Simulation summary

Q: What does MS-PBEl give for BaMgBiH [P3m1]?
A: The average electron effective mass is 0.23 mₑ.

Task: estimate the mTASK result for the (0 1 0) face of RbBr₂Cl [No. 8] (thickness t = 7.7 Å).
Answer: computed direct band gap 2.953 eV